First-principles data

According to HISS+SOC, VPtGe (#11) has a theoretical band-gap energy of 0.00 eV.

According to DFT-PBEsol, InGaAl6P8 (#8) has a theoretical band-gap energy of 1.47 eV.